Rh₃W [No. 194], palladium-for-rhodium substitution (Pd_Rh), on 1 of 18 sublattice sites
functional: DFT (PBEsol)
substitution energy: 0.47 eV

SnNbTi₂ [No. 131], zirconium-for-niobium substitution (Zr_Nb), on 1 of 8 sublattice sites
functional: r2SCAN+SOC
substitution energy: -0.12 eV

Ba₂Ca₂PBiO [No. 107], rubidium-for-barium substitution (Rb_Ba) (6-fold site), on 1 of 10 sublattice sites
functional: r2SCAN+SOC
remark: doubtful: it includes the strain energy of another functional's geometry
substitution energy: 1.69 eV

Cu₂GeTe₃ [No. 8], boron-for-germanium substitution (B_Ge), on 1 of 5 sublattice sites
functional: optPBE-vdW
remark: doubtful: it includes the strain energy of another functional's geometry
substitution energy: 1.01 eV

Ta2MoMn [P4/mmm], V substituting for Ta, 1 in 16
functional: DFT (PBEsol)
substitution energy: 0.32 eV

Y5SbSe4 [C2/m], P substituting for Se (site 2 of 2), 1 in 20
functional: hybrid DFT (HSE06)
remark: doubtful: it includes the strain energy of another functional's geometry
substitution energy: -0.41 eV

BeAg2SnTe4 [I-42m], Pb substituting for Ag, 1 in 8
functional: DFT-LDA
remark: doubtful: it includes the strain energy of another functional's geometry
substitution energy: 0.57 eV

Ca2MgAg3 [P-3m1], Na substituting for Ca (site 2 of 3), 1 in 12
functional: DFT (r2SCAN)
substitution energy: 0.83 eV

TlBaAs [No. 156], zinc-for-thallium substitution (Zn_Tl), on 1 of 9 sublattice sites
functional: hybrid DFT (HSE06)
remark: doubtful: it includes the strain energy of another functional's geometry
substitution energy: 0.61 eV

Zr₃YN₄ [No. 221], hafnium-for-zirconium substitution (Hf_Zr), on 1 of 12 sublattice sites
functional: PET-OMAD-S (machine-learned potential)
substitution energy: 0.04 eV

TiTa3Co8 [P-4m2], V substituting for Ta (next to 12 Co and 4 Ta), 1 in 6
functional: DFT (PBEsol)
substitution energy: 0.52 eV

A15 Nb3Ge [Pm-3n], Sb substituting for Nb, 1 in 24
functional: DFT (PBEsol)
substitution energy: 0.28 eV